Computed values

According to DFT (PBEsol), lutetium dicarbide (LuC2) in C2/m, #12 has a ⟨d_NN⟩ (Lu site, 9-fold coordination) of 2.533 Å.